Computed values

Sc2HfN2 (R-3m)
functional: M06-SX
calculated band gap: 0.00 eV

Li4HF3 (Pm-3m, #221), +0.75% shear strain between [110] and [001]
functional: DFT-PBEsol
lowest optical phonon at the zone centre (negative if imaginary): 234.8 cm⁻¹
mean electronic relative permittivity: 2.364
long-wavelength refractive index (mean over directions): 1.537

Zn2BaO3 (Immm, #71)
functional: rigid-ion Morse (force field)
remark: doubtful: it relaxed to a cell whose proportions differ from the given one's by over 8%; without LO-TO splitting
highest zone-center phonon: 644 cm⁻¹

Cd7S4Te2Se (Imm2, #44)
functional: Stillinger-Weber (force field)
transverse speed of sound in a polycrystal: 2.417 km/s
elastic Debye temperature: 264.5 K

FeSc3O (Pm-3m, #221), -0.5% biaxial strain in the (111) plane
functional: SOGGA11
density of states within about 0.2 eV of the Fermi level: 1.195 states/eV per atom
spin polarisation near the Fermi level: 19.72 %
largest spin moment on one atom: 2.141 μB
energy relative to the unstrained cell: 0.798 meV/atom
mean in-plane stress, positive in tension: -0.974 GPa

Al4BAs3Sb2 (R3m, #160), at 0.5 GPa
functional: DFT-HSE06
volume: 23.4 Å³ per atom

AuMgSrSi2 (I-4m2, #119)
functional: SG4
volume: 19.9 Å³ per atom

Sn7C (P-43m, #215)
functional: DFT-r2SCAN
lowest optical phonon at the zone centre (negative if imaginary): 44.48 cm⁻¹

NaInP2Se3S3 (P1)
functional: r2SCAN+D3(BJ)
volume: 23.8 Å³ per atom

Cd2Pb4S3Se3 (C2/m, #12)
functional: DFT-HSE06
volume: 25.9 Å³ per atom

rhombohedral dibismuth tritelluride (R-3m, #166), -3.6% uniaxial strain along [1-100]
functional: HSE06+D3
calculated smallest direct gap: 0.876 eV
energy relative to the unstrained cell: 7.056 meV/atom
uniaxial stress, positive in tension: -1.876 GPa
measured: unstrained Bi2Te3 (R-3m): smallest direct gap = 0.18 eV

Cd4SbAsCl2 (I-4, #82)
functional: PET-OMat-S (machine-learned potential)
elastic constant C11: 27.50 GPa
elastic constant C12: 23.70 GPa
elastic constant C13: 22.36 GPa
elastic constant C33: 41.85 GPa
elastic constant C44: -1.73 GPa